Ba2SnTiO6 (space group Fm-3m), Ta_Sn center, 1-in-4 replacement / LDA (remark: doubtful) / calculated width of the largest electronic gap close to EF 2.651 eV
HfZr2N3(110) (space group I4/mmm), film thickness 9.2 Å / LDA / work function Φ 2.4 eV